{"formula": "SiHI3 adsorbed on Si-terminated ZrSi2(021) (axes c < a < b)", "xc": "rev-vdW-DF2", "remark": "some starts fell apart, so it may be short-lived", "shortest bond from adsorbate I to surface Zr [Å]": 3.22, "longest I-Si bond length within the adsorbate [Å]": 2.52, "Si-H bond length within the adsorbate [Å]": 1.49}
{"formula": "SiH2I2 on clean monoclinic ZrO2(-111)", "case": "coverage 0.75 per nm², intact", "xc": "r²SCAN+rVV10", "remark": "partly dissociated, with a bond stretched by over 18%; at best metastable, as a reacted form is lower in r2SCAN+rVV10", "shortest bond from adsorbate I to surface Zr [Å]": 3.01, "shortest bond from adsorbate Si to surface O [Å]": 1.66, "largest change in I-Si bond length on adsorption [Å]": 0.649, "largest change in Si-H bond length on adsorption [Å]": -0.009}